Computed values

With DFT (PBEsol), we obtain for a (100) film of PtSi (around 11 angstroms thick, outermost silicon swapped out for germanium) an average DOS within approximately ±0.2 eV of the Fermi level of 0.316 states/eV per atom. Calculations on TiMoN2 [P-6m2, no. 187] with DFT (PBEsol) yield an average DOS within approximately ±0.2 eV of the Fermi level of 0.343 states/eV per atom and a mean Fermi speed of 2.081 10⁵ m/s.